HSE03 run on SnBiInSe4, sheet finished: calculated band gap = 1.02 eV